First-principles data

At the r²SCAN level, matlockite-type BaClF (P4/nmm) shows an effective hole mass parallel to the ab plane of 3.6 mₑ and a hole eff. mass (c direction) of 2.4 mₑ.
According to r2SCAN+rVV10, NaKSe5 (Cm) has a m*h,b of 0.24 mₑ, a mh* (11° from c*) of 0.47 mₑ and a hole effective mass at 11 degrees from the crystallographic a direction of 1.3 mₑ.
According to r²SCAN, layered perovskite Ta2SrLi2O7 (I4/mmm) has an effective hole mass parallel to the ab plane of 2.2 mₑ and a hole eff. mass (c direction) of 3.9 mₑ.
According to r²SCAN, K3LiAs2O7 (C2221) has a hole eff. mass (c direction) of 10 mₑ and a hole mass along the a-axis of 30 mₑ.
At the r2SCAN+rVV10 level, ZnRb6S4 (P63mc) shows an effective hole mass parallel to the ab plane of 15 mₑ and a hole eff. mass (c direction) of 3.6 mₑ.
According to r²SCAN, ZnGa2GeN4 (I-42m) has an effective hole mass parallel to the ab plane of 1.0 mₑ and a hole eff. mass (c direction) of 0.85 mₑ.
According to r²SCAN, PuSc2K3S6 (C2/m) has a hole mass along the a-axis of 25 mₑ.
At the r2SCAN+U level, WP3O9 (Cc) shows a hole eff. mass (3° from c) of 5.2 mₑ, a hole effective mass mh* at 3° from the (100) normal of 10 mₑ and a m*h,b of 15 mₑ.
At the r2SCAN+rVV10 level, Re2O7 (P212121) shows a hole mass along the a-axis of 4.1 mₑ, a m*h,b of 22 mₑ and a hole eff. mass (c direction) of 22 mₑ.
According to r2SCAN+rVV10, C7H8ClCuN3O2 (P-1) has a hole effective mass at 16° from [011] of 40 mₑ.
According to r2SCAN+rVV10, TaS2Br (Cmcm) has a hole eff. mass (c direction) of 0.19 mₑ, a m*h,b of 0.79 mₑ and a hole mass along the a-axis of 2.4 mₑ.
According to r2SCAN+rVV10, Ba2NBr (R3m) has an effective hole mass parallel to the ab plane of 4.0 mₑ.
At the r²SCAN level, CuSrRbF6 (Imma) shows a hole eff. mass (c direction) of 7.8 mₑ and a m*h,b of 12 mₑ.
According to r2SCAN+U, BiMn2O6As (Pnma) has a m*h,b of 1.1 mₑ and a hole eff. mass (c direction) of 3.8 mₑ.
At the r2SCAN+rVV10 level, C10S2Cl6 (Pc) shows a hole eff. mass (c direction) of 8.3 mₑ, a m*h,b of 19 mₑ and a hole effective mass perpendicular to the bc plane of 40 mₑ.
According to r²SCAN, Gd2SCl4 (C2/c) has a hole eff. mass (c direction) of 1.6 mₑ, a m*h,b of 6.0 mₑ and a hole effective mass perpendicular to the bc plane of 11 mₑ.
According to r2SCAN+rVV10, C12H8N2O5 (C2/c) has an effective hole mass along the ab-plane normal of 1.2 mₑ, a hole mass along the a-axis of 11 mₑ and a m*h,b of 14 mₑ.
According to r2SCAN+rVV10, Au2SbS2 (C2/m) has a hole effective mass at 15° from [10−1] of 0.52 mₑ, a m*h,b of 0.91 mₑ and a hole effective mass at 2° from [101] of 1.9 mₑ.
According to r2SCAN+rVV10, Ho3TbLi4Te8 (R-3m) has an effective hole mass parallel to the ab plane of 0.86 mₑ and a hole eff. mass (c direction) of 0.34 mₑ.
According to r2SCAN+rVV10, RbLiUSe3 (Cmcm) has a hole eff. mass (c direction) of 4.8 mₑ, a hole mass along the a-axis of 6.4 mₑ and a m*h,b of 38 mₑ.
At the r2SCAN+rVV10 level, C14H18Ag2Br4N2 (P21/c) shows a hole eff. mass (7° from c) of 7.8 mₑ, a hole effective mass mh* at 7° from the (100) normal of 38 mₑ and a m*h,b of 50 mₑ.
According to r2SCAN+rVV10, Li3Sm2DyTe6 (C2/m) has an effective hole mass along the ab-plane normal of 0.25 mₑ, a m*h,b of 1.4 mₑ and a hole mass along the a-axis of 1.4 mₑ.
At the r2SCAN+U level, W2CrCuO8 (C2/c) shows a hole effective mass at 8 degrees from the crystallographic a direction of 3.6 mₑ, a mh* (8° from c*) of 6.4 mₑ and a m*h,b of 9.9 mₑ.
At the r2SCAN+rVV10 level, beta-TeO2 shows a m*h,b of 0.79 mₑ, a hole mass along the a-axis of 0.91 mₑ and a hole eff. mass (c direction) of 2.6 mₑ.